Calculated properties

When monoclinic RbIBr4 (C2/c) is calculated with r²SCAN+rVV10, the mean atoms-in-molecules (AIM) charge on Rb is 0.87 e, the mean atoms-in-molecules (AIM) charge on I is 0.81 e and the mean atoms-in-molecules (AIM) charge on Br is -0.42 e.